DFT results

formula & symmetry & method & remark & result \\
\hline
Rb2TaSBr5 & I4mm & DFT-PBEsol & - & formation energy -1.43 eV per atom \\
hexagonal Ga3ScC3 & P63/mmc, no. 194 & DFT-r2SCAN & without LO-TO splitting & ω_max(Γ) 700 cm⁻¹ \\